DFT results

When a surface Ge atom (bonded to 3 Ge, and to S of the adsorbate; 0.7 Å below the adsorbate-free surface's top heavy atom) beside intact adsorbed MeSH on p(2×2) asymmetric-dimer reconstruction of clean Ge(100) (adsorption density 0.78 nm⁻²) is calculated with r2SCAN on r2SCAN+rVV10 geometries, the Bader charge of Ge (ground state) is 0.14 e and the Bader charge of Ge (with the core hole, counting its charge) is -0.08 e.
When Ge_i in amorphous Zr41Si11N48 (starting positions at the largest voids, after relaxation, mean over sites) is calculated with r2SCAN (remark: a learned potential made the glass), the Bader charge of Ge (at rest) is -1.07 e, the Bader volume of Ge (at rest) is 25.7 Å³, the magnetic moment of Ge (at rest) is 0 μB and the distance from Ge to its nearest atom (at rest) is 2.37 Å.